Computed values

We ran PW91 on the (110) surface of Fe [Fm-3m] (6.0 Å film) (remark: doubtful) and found that its DOS within ~0.2 eV of EF is 2.059 states/eV per atom.

We ran PBEsol on CaCdPb [P-62m] and found that its DOS within ~0.2 eV of EF is 0.210 states/eV per atom.

We ran r2SCAN on the (0001) facet of C40 niobium digermanide (11.4 Å film) and found that its DOS within ~0.2 eV of EF is 0.724 states/eV per atom.

We ran PBE on the (010) facet of Nb₃AsP₂ [#44] (10.1 Å film) and found that its DOS within ~0.2 eV of EF is 0.595 states/eV per atom.